First-principles data

r2SCAN+rVV10 predicts that the (311) face of monoclinic In₃Ca₄Ge₄ (space group No. 12) has a surface energy σ of 0.77 J m-2.
r²SCAN predicts that the (201) face of orthorhombic HfSr₂S₄ (space group No. 55) has a surface energy σ of 0.39 J m-2.